Computed values

Mo2Tc [P42/mmc]
functional: r²SCAN+rVV10
density: 10.52 g/cm^3
energy above the lowest-energy combination of other phases: 36 meV atom⁻¹
cohesive energy: 6.15 eV/atom
D(E_F): 0.92 per eV per atom

AsGaInPSZn [Cm]
functional: DFT-r2SCAN
density: 4.74 g/cm^3
energy above the lowest-energy combination of other phases: 79 meV atom⁻¹
cohesive energy: 3.21 eV/atom